DFT results

Task: estimate the DFT-HSE06 result for orthorhombic In3S4 (Cmmm).
Answer: calculated bandgap 0.00 eV

Q: What does GW (G₀W₀@PBE) give for rhombohedral MoH3F3 (R3m) (at 4 GPa)?
A: The calculated bandgap is 4.64 eV.

Measurements on NbSe2 (P63/mmc) find a band gap of 0 eV (2H, a metal, no gap).
Task: estimate the MS-B86bl result for 2H-niobium diselenide (P6_3/mmc).
Answer: calculated bandgap 0.00 eV

Task: estimate the PET-MAD-S 1.6+D3(BJ) (machine-learned potential) result for triclinic ZnTl3AsSe4 (P1).
Answer: VRH shear modulus G 16.85 GPa, E_VRH 43.06 GPa, Poisson's ratio (Voigt–Reuss–Hill average) 0.278, longitudinal sound speed in the polycrystalline material 2.802 km/s, transverse sound velocity vt of the polycrystalline aggregate 1.554 km/s and Debye temperature derived from elastic moduli 169.2 K